Calculations on neutral interstitial lutetium (Lu_i) in Ca3Lu4O9 (calcium lutetium oxide) in #146 (supercell size: 32 atoms) with r2SCAN (remark: doubtful: the moment doesn't fit the electron count, so bands are partly filled on this k-mesh) yield a net spin moment of the cell of 2.875 μB and a largest spin moment on one atom of 0.257 μB.
Calculations on LaTl2BiSe4 (lanthanum thallium bismuth selenide) in #10 with r2SCAN yield a mean electron effective mass of 0.21 m_e.
Calculations on Br substituting for B (5-fold site) in MgB4 in Pnma (1 in 32) with PBEsol (remark: doubtful: a label or description may not fit the structure that was computed) yield a mean distance from the doped site to its 5 nearest neighbours of 2.425 Å.
With HSE06, we obtain for ZnCd7S8 in Cm (remark: doubtful: it includes the strain energy of another functional's geometry) an energy of mixing from ZnS and CdS in the P63mc structure of 9.864 meV/atom.
Calculations on Mg2Hf3TiO10 in Cm with SevenNet-0 (machine-learned potential) yield a volume of 13.1 Å³/atom.
Calculations on a substitutional phosphorus impurity at the selenium site (P_Se) (site 1 of 2) in ordered AgGaSe1.5Te0.5 in #5 (substituted fraction x = 1/12) with r2SCAN+D3(BJ) yield a substitution energy of 1.43 eV.
Calculations on the (11-20) facet of Mn4ZnGaC2 (manganese zinc gallium carbide) in #187 (film thickness 5.7 Å) with r2SCAN (remark: doubtful) yield a work function of 4.09 eV.
Calculations on neutral interstitial palladium (Pd_i) in Pd3S4 (palladium sulfide) in #227 (supercell size: 56 atoms) with HSE06 yield a density of states within about 0.4 eV of the Fermi level of 0.242 states/eV per atom.
Calculations on CuGe4 in P3121 with r2SCAN yield a volume of 18.0 Å³/atom.
With TM, we obtain for intermetallic MgIr2Sn2 in #164 (remark: doubtful: it includes the strain energy of another functional's geometry) a formation energy of -0.34 eV/atom.
Calculations on a slab model of the (10-10) surface of intermetallic Zr2CoGa3 (thickness ≈ 9 Å, indices referred to the ordered cell) with PBEsol yield a lattice constant a of 5.186 Å, a lattice constant b of 8.040 Å, a mean distance to the nearest neighbour of 2.635 Å and a height between the outermost atoms of 7.761 Å.
With PBEsol, we obtain for a neutral missing tellurium atom (V_Te) (next to 3 Ag and 3 Sb) in AgSbTe2 in #164 (36-atom supercell, elemental reference states) a formation energy of 0.32 eV.